Computed values

crystal; symmetry; case; method; remark; conduction-band effective mass [m_e]
KNaPdH4; I-4m2, No. 119; -; WC; -; 0.62
Zr8S12TeSe3; -; 2D form; r2SCAN meta-GGA; -; 0.44
Al2ZrO5; Cmcm, No. 63; -; mBJ; -; 4.45
TlGeF3; P2_1/m, No. 11; 2D form, 2L; rev-vdW-DF2; -; 0.85
PbGa2O4; Ama2, No. 40; -; DFT-LDA; doubtful; 1.11
Hf3S5Te; R3; sheet, 1 layer; PBE+D3(BJ); -; 0.40
InAl3O6; R3, No. 146; -; DFT (PBE); -; 0.35
ScInN2; C2/m, No. 12; -; DFT-LDA; -; 0.43
InGaSe2; Cm, No. 8; 2D form, 1 monolayer; DFT-LDA; -; 0.15
SnBiSbTe4; R3m, No. 160; -; DFT-LDA; doubtful: the gap is so narrow that the bands may be inverted; 0.10
LiScBiNbO6; Pm, No. 6; -; DFT (PBE); doubtful; 1.45
Ba2Ag4HfZrO8; P-1, No. 2; -; DFT (PBEsol); -; 0.52
Rb4PdPtC4; C2/m, No. 12; -; DFT (PBEsol); doubtful; 0.35
ScAl3O6; R3, No. 146; -; DFT (PBEsol); -; 2.37
Sr2ZnN2; I4/mmm, No. 139; -; DFT (PBEsol); -; 0.33
InGa2Al2As2P3; Cm, No. 8; -; WC; -; 0.09
BiInSe3; C2/m, No. 12; -; PBE+D3(BJ); -; 0.32
2H-MoTe2; P6_3/mmc, No. 194; 2D form, 1 monolayer; r2SCAN meta-GGA; -; 0.53
Hf2SSe3; C2/m; -; PBE+D3(BJ); doubtful; 0.42
CsK3Ag4Ti2Te8; Amm2, No. 38; -; DFT (PBEsol); doubtful; 1.40
Cs2GaBSe6; P2_1, No. 4; -; mBJ; -; 1.70
SnPtS3Se; Pm, No. 6; -; GLLB-SC; doubtful; 0.80
InGa2Al2AsP4; Cm; -; DFT (PBE); -; 0.11
BaSrZrTiO6; Pmm2, No. 25; -; vdW-DF-C09; -; 0.58
Ca4OF6; P4_2/nmc, No. 137; -; DFT (PBEsol); -; 0.57
2H-SnS2; -; 2D form, 1 monolayer; r2SCAN+D3(BJ); -; 0.38
CsSrI2Cl; Pm, No. 6; -; DFT (PBEsol); -; 0.34
beta-CdH2O2; -; 2D form, 1 monolayer; optB88-vdW; -; 0.41
Cu3AgBr4; P-43m, No. 215; -; r2SCAN+D4; -; 0.19
PbV2O6; C2/m, No. 12; -; DFT-LDA; doubtful; 6.07
CsKTe3; Cmc2_1, No. 36; -; DFT (PBE); -; 0.63
Al6As2PSb3; P31m, No. 157; -; DFT (PBE); doubtful: the gap is so narrow that the bands may be inverted; 0.11